Computed values

| Crystal | Symmetry | System | Method | Remark | Result |
|---|---|---|---|---|---|
| Hf3SSe3Te2 | P3m1 | - | TM | - | D(E) averaged from about 0.2 eV below to about 0.2 eV above E_F 0.212 states/eV per atom |
| Hg2ZnS2Se | I4mm | - | LDA | - | D(E) averaged from about 0.2 eV below to about 0.2 eV above E_F 0.339 states/eV per atom |
| Fe2Al2Si | P-3m1 | - | r²SCAN | - | D(E) averaged from about 0.2 eV below to about 0.2 eV above E_F 0.777 states/eV per atom; arithmetic mean of the Voigt and Reuss shear moduli 81.26 GPa; polycrystalline Young's modulus (Hill) 210.8 GPa; elastic constant C11 293.9 GPa; elastic constant C12 157.6 GPa; elastic constant C13 81.93 GPa |
| Ag7Cu3 | C2/m | at 8 GPa | r²SCAN | - | D(E) averaged from about 0.2 eV below to about 0.2 eV above E_F 0.246 states/eV per atom |
| Ni5Au3 | Cmmm | - | GGA-PBEsol | - | D(E) averaged from about 0.2 eV below to about 0.2 eV above E_F 1.566 states/eV per atom; spin polarization near E_F -71.46 %; largest atomic spin magnetic moment 0.467 μ_B |
| Sc8Si | I4/mmm | cell parameters taken from Hf8Si | mBEEF | - | D(E) averaged from about 0.2 eV below to about 0.2 eV above E_F 1.556 states/eV per atom |
| MgLa3O | Pm-3m | - | LDA | - | D(E) averaged from about 0.2 eV below to about 0.2 eV above E_F 0.804 states/eV per atom |
| In3Se | Imm2 | cell parameters taken from In3Te | vdW-DF3-opt2 | - | D(E) averaged from about 0.2 eV below to about 0.2 eV above E_F 0.344 states/eV per atom; average v_F 8.144 10⁵ m/s |
| MgTiFe4 | F-43m | [111] axis strained uniaxially by +1% | r2SCAN+rVV10 | doubtful | D(E) averaged from about 0.2 eV below to about 0.2 eV above E_F 0.972 states/eV per atom; spin polarization near E_F -66.31 %; largest atomic spin magnetic moment 2.514 μ_B; μ_orb of the most magnetic element 0.047 μ_B; strain energy per atom 0.759 meV atom⁻¹; uniaxial normal stress (compression negative) 1.995 GPa |
| Ag3PSe4 | P-43m | - | rSCAN | - | D(E) averaged from about 0.2 eV below to about 0.2 eV above E_F 0.119 states/eV per atom |
| Pt3Se | Cmcm | P = 4 GPa | GGA-PBEsol | - | D(E) averaged from about 0.2 eV below to about 0.2 eV above E_F 0.715 states/eV per atom |
| ScNi2Cd | Fm-3m | on the lattice of ScPd2Cd | r²SCAN | - | D(E) averaged from about 0.2 eV below to about 0.2 eV above E_F 0.753 states/eV per atom; average v_F 4.081 10⁵ m/s; spin polarization near E_F -24.56 %; elastic constant C11 52.26 GPa; elastic constant C12 56.47 GPa; elastic constant C44 43.89 GPa |
| Ti2Ag2CoCuAl2 | P-4m2 | - | PBEsol+SOC | - | D(E) averaged from about 0.2 eV below to about 0.2 eV above E_F 0.587 states/eV per atom; magnitude of the largest atomic orbital magnetic moment 0.023 μ_B |
| MoMnIr2 | P4/mmm | - | WC | - | D(E) averaged from about 0.2 eV below to about 0.2 eV above E_F 0.576 states/eV per atom; average v_F 5.144 10⁵ m/s; spin polarization near E_F -13.26 %; largest atomic spin magnetic moment 1.689 μ_B |
| TaMn2Ga | P4/mmm | - | r²SCAN | - | D(E) averaged from about 0.2 eV below to about 0.2 eV above E_F 0.721 states/eV per atom; average v_F 2.775 10⁵ m/s; spin polarization near E_F -11.67 %; largest atomic spin magnetic moment 2.258 μ_B |
| CaNiO2 | P4/mmm | - | LDA (VWN) | - | D(E) averaged from about 0.2 eV below to about 0.2 eV above E_F 0.690 states/eV per atom; spin polarization near E_F -47.64 % |
| OsCuO3 | R-3 | - | r²SCAN | doubtful: a missing or small moment may come from starting with too little spin, or none | D(E) averaged from about 0.2 eV below to about 0.2 eV above E_F 0.792 states/eV per atom |
| Zr3FeSe6 | R-3 | - | r²SCAN | - | D(E) averaged from about 0.2 eV below to about 0.2 eV above E_F 0.543 states/eV per atom; spin polarization near E_F -38.93 %; largest atomic spin magnetic moment 3.262 μ_B |
| Pd4SnSb | P4mm | - | r²SCAN | - | D(E) averaged from about 0.2 eV below to about 0.2 eV above E_F 0.446 states/eV per atom |
| TaMoRh8 | Cmmm | (001) biaxial strain, ε = -2% | GGA-PBEsol | - | D(E) averaged from about 0.2 eV below to about 0.2 eV above E_F 1.064 states/eV per atom; strain energy per atom 14.90 meV atom⁻¹; avg. in-plane stress (+ = tension) -8.752 GPa |
| Y2CoIr2Au | C2/m | - | r²SCAN | - | D(E) averaged from about 0.2 eV below to about 0.2 eV above E_F 0.574 states/eV per atom; spin polarization near E_F -21.36 %; largest atomic spin magnetic moment 1.870 μ_B |
| PbSi3C2Ge2 | P-4m2 | - | LDA | - | D(E) averaged from about 0.2 eV below to about 0.2 eV above E_F 0.171 states/eV per atom |
| Fe2PtNi4 | Imm2 | - | HSE | - | D(E) averaged from about 0.2 eV below to about 0.2 eV above E_F 0.374 states/eV per atom; spin polarization near E_F -47.13 %; largest atomic spin magnetic moment 3.370 μ_B |
| GeSbTe3 | R3m | (0001) biaxial strain, ε = +1.5% | r2SCAN+rVV10 | - | D(E) averaged from about 0.2 eV below to about 0.2 eV above E_F 0.547 states/eV per atom; avg. in-plane stress (+ = tension) 1.145 GPa |